Calculated properties

Calculations on a surface Ir atom (bonded to 9 Ir, and to O of the adsorbate; 1.2 Å below the adsorbate-free surface's top heavy atom) beside reacted MoOCl4 (split into Cl3MoO (on Ir and O) and Cl (on Ir)) on p(2×2)-O/Ir(111) (0.25 ML, fcc hollow) (coverage = 0.98/nm2) with RPBE ΔSCF on r2SCAN+rVV10 geometries (remark: its lab check passed, but had no case like this; other products may be lower) yield a core-level Ir 4f7/2 binding energy (from the Fermi level, calibrated to one measured line) of 60.60 eV and a core-level Ir 4f7/2 binding-energy shift (relative to the substrate's own line) of -0.21 eV.